First-principles data

At the DFT-PBEsol level, Nb replacing Bi in hexagonal Bi2Si3O9 [P63/m] (1 in 4) shows a net spin moment of the cell of 1.998 μB and a largest spin moment on one atom of 1.298 μB.
According to vdW-DF-cx, a neutral Cu vacancy (5-fold site) in monoclinic RuCu2O5 [C2/m] (32-atom cell) has a density of states within about 0.4 eV of the Fermi level of 0.547 states/eV per atom.
According to DFT-r2SCAN, Cu replacing Mo in trigonal dimolybdenum carbide [P-31m] (1 in 18) has a lattice constant a of 5.201 Å, a lattice constant c of 4.754 Å, a mean distance from the doped site to its 3 nearest neighbours of 2.095 Å and a change in volume per atom of -0.564 %.
At the PET-OMat-S (machine-learned potential) level, Sc3Mn2IrSn3 [Amm2] shows an elastic Debye temperature of 294.6 K.
According to MVS, trigonal MgCdCuZn3O6 [P3] has a magnetic moment of 0.08 μB/atom.
At the optB86b-vdW level, Ru replacing Co in orthorhombic Ir3Co [Pmmm] (25% Ru) shows a density of states within about 0.4 eV of the Fermi level of 1.099 states/eV per atom, a spin polarisation near the Fermi level of -2.39 %, a net spin moment of the cell of 2.205 μB and a largest spin moment on one atom of 1.068 μB.
At the DFT-r2SCAN level, Ni substituting for Ru (8-fold site) in NbRu2RhAl2 [P4mm] (1 in 8) shows a lattice constant a of 3.014 Å, a lattice constant c of 9.268 Å, a mean distance from the doped site to its 8 nearest neighbours of 2.576 Å and a change in volume per atom of -1.200 %.
According to PBEsol+D3(BJ), orthorhombic In7Sn5 [Pmm2] has a density of states within about 0.4 eV of the Fermi level of 0.444 states/eV per atom.
According to DFT-r2SCAN, a (110)-oriented tetragonal Pt5Cu surface [P4/mmm] (3.9 Å film) has a mean distance to the nearest neighbour of 2.655 Å, a distance between the film's outermost nuclei of 1.931 Å and a shortest distance between two atoms of 2.598 Å.
According to DFT-r2SCAN, orthorhombic Nb5Pt [Cmmm] has a volume of 17.4 Å³/atom.
According to DFT-HSE06, the (010) surface of Cs4RuO4 [C2/m] (9.9 Å film) has a mean distance to the nearest neighbour of 2.290 Å, a distance between the film's outermost nuclei of 9.074 Å and a shortest distance between two atoms of 1.802 Å.
According to DFT-r2SCAN, a neutral S interstitial in orthorhombic La2NiS [Cmcm] (32-atom cell, from the pure elements) has a formation energy of -3.29 eV.
According to DFT-r2SCAN, Mn replacing Ni (10-fold site) in tetragonal VNi5In [P4/mmm] (1 in 20) has a density of states within about 0.4 eV of the Fermi level of 0.685 states/eV per atom, a spin polarisation near the Fermi level of -23.67 %, a net spin moment of the cell of 2.425 μB and a largest spin moment on one atom of 3.592 μB.
According to EAM (force field), hexagonal Pd3Cu [P63/mmc] has a volume of 14.2 Å³/atom.
According to DFT-PBEsol, a (110)-oriented cubic TbHg surface [Pm-3m] (10.4 Å film) has a density of states within about 0.2 eV of the Fermi level of 4.360 states/eV per atom, a spin polarisation near the Fermi level of -77.89 % and a largest spin moment on one atom of 5.751 μB.
According to r2SCAN+rVV10, a neutral F interstitial in rhombohedral MnZn2WO6 [R3] (40-atom cell) (remark: not the ground state) has a net spin moment of the cell of 19 μB and a largest spin moment on one atom of 4.335 μB.
According to DFT-r2SCAN, the (10-10) surface of BaMgAu [P-62m] (7.0 Å film) has a surface energy of 0.62 J/m2.
At the DFT (LDA) level, a (11-20)-oriented rhombohedral Ag2GaAl4 surface [R-3m] (7.5 Å film) (remark: doubtful: it includes the strain energy of another functional's geometry) shows a surface energy of 1.01 J/m2.
According to r2SCAN+SOC, a neutral Ga vacancy in rhombohedral CaIrGaAl [R3m] (52-atom cell, from the pure elements) has a formation energy of 1.90 eV.
At the DFT-HSE06 level, a neutral Ag vacancy in cubic AgGa7 [Fm-3m] (32-atom cell) shows a density of states within about 0.4 eV of the Fermi level of 0.340 states/eV per atom.
According to DFT-r2SCAN, tetragonal Be2CuGaS4 [I-42m] has a volume of 16.6 Å³/atom.
According to rev-vdW-DF2, a (010)-oriented orthorhombic Ca2In surface [Pnma] (8.0 Å film) has a density of states within about 0.2 eV of the Fermi level of 0.982 states/eV per atom.
According to DFT-r2SCAN, a (001)-oriented monoclinic HfTiN surface [C2/m] (9.7 Å film) (remark: doubtful: the average over energy may be far from the value at the Fermi level itself, and can even change the other way) has a density of states within about 0.2 eV of the Fermi level of 0.827 states/eV per atom.
At the PBEsol+DMFT level, a (110)-oriented tetragonal Hf2MoRu surface [P4/mmm] (4.6 Å film) shows a largest lasting moment of a d shell in the paramagnet of 0.200 μB, a largest instantaneous moment of a d shell of 1.789 μB and a mass enhancement of the quasiparticles of 1.080.
At the PBEsol+DMFT level, Pt replacing Fe (site 2 of 4) in rhombohedral Sc3Fe8Ga [R3m] (12.5% Pt) shows a largest lasting moment of a d shell in the paramagnet of 1.167 μB and a largest instantaneous moment of a d shell of 2.076 μB.
According to AM05, a neutral Sb interstitial in hexagonal Zr5Sb3 [P63/mcm] (48-atom cell) has a density of states within about 0.4 eV of the Fermi level of 0.762 states/eV per atom.
According to DFT-r2SCAN, a neutral N interstitial in trigonal Y3Sc2InN6 [P-3m1] (36-atom cell) has a calculated gap between filled and empty levels of 0.000 eV.
At the DFT-PBEsol level, a neutral He interstitial in MgIn4Ga4 [I4/mmm] (27-atom cell) (remark: doubtful) shows a density of states within about 0.4 eV of the Fermi level of 0.377 states/eV per atom.
According to HISS, a neutral O vacancy (site 4 of 4) in triclinic Ag3As2O8 [P-1] (26-atom cell) has a density of states within about 0.4 eV of the Fermi level of 0.133 states/eV per atom.
According to DFT-r2SCAN, Sc replacing In in tetragonal Pd5InSe [P4/mmm] (1 in 4) has a substitution energy of -1.53 eV.
According to DFT (LDA), a (100)-oriented tetragonal Ir2Zn2B surface [P4/mbm] (11.3 Å film) (remark: doubtful) has a density of states within about 0.2 eV of the Fermi level of 0.405 states/eV per atom.
At the DFT-HSE06 level, a (101)-oriented tetragonal Ag9Cu surface [P4/m] (13.5 Å film) (remark: doubtful: the k-mesh, or the interpolation on it, may be too coarse) shows a density of states within about 0.2 eV of the Fermi level of 0.253 states/eV per atom.